Calculated properties

| Formula | Symmetry | Functional | Cell volume per atom [Å³/atom] |
|---|---|---|---|
| CsAgPo | P4/nmm | DFT (PBEsol) | 36.4 |